We ran LAK on r²SCAN geometries on a Ga atom (bonded to 4 O; 3.90 Å from the defect) at an O vacancy holding one H (charge +1; as H on metal; the missing O was bonded to 2 Ga and 1 Zn; nearest metals Ga at 1.8 Å, Zn at 1.8 Å, Ga at 2.9 Å, Zn at 3.8 Å and Ga at 3.9 Å) in non-crystalline InGaZnO₄ (remark: such values missed their lab check; a learned potential made the glass) and found that its ⁷¹Ga C_Q is -8.6 MHz.